First-principles data

Na2LiTlF6 (Fm-3m) was studied in r2SCAN, where its average volume per atom equals 13.8 Å^3/atom.
Within PET-OMAD-S (machine-learned potential), Ruddlesden–Popper Sr3V2O7 is found to have an average volume per atom of 12.1 Å^3/atom.